DFT results

We ran HSE06 on r2SCAN geometries on an O atom (bonded to 2 Ga and 1 Zn; to 1 In, 1 Ga and 1 Zn without the defect; 2.14 Å from the defect) at an O vacancy (charge +2; the missing O was bonded to 2 In, 1 Ga and 1 Zn; nearest metals Ga at 2.1 Å, In at 2.2 Å, In at 2.7 Å, Zn at 2.9 Å and Ga at 3.1 Å) in amorphous InGaZnO4 of low density (4.75 g/cm³) (remark: such values missed their lab check; a learned potential made the glass; includes a lasting rearrangement of the glass) and found that its C_Q (e²qQ/h) of ¹⁷O is 4.75 MHz.